First-principles data

Q: What does SevenNet-0 (machine-learned potential) give for Mn2FeCo in P4/mmm (remark: without LO-TO splitting)?
A: The highest zone-center phonon is 253 cm-1.

Q: What does MACE-MPA-0 (machine-learned potential) give for Cd3BeO4 in Cm, No. 8 (remark: without LO-TO splitting)?
A: The highest zone-center phonon is 690 cm-1.